1. transition state for diffusion of Si into the Al-terminated γ-TiAl(110) surface, indices of the four-atom cell, 1.5 Si atoms/nm², between its most stable site on the surface and that up to 2.15 Å deep: rev-vdW-DF2 (remark: a whole plane shifted sideways, so it may depend on the slab's size; rough, as the saddle is mainly a motion of other atoms; the saddle leads to a state with a displaced host atom) Si vibrational frequency (lower of two transverse modes, frozen lattice) 360 cm^-1, upper transverse-mode frequency of silicon in the rigid-lattice approximation 442 cm^-1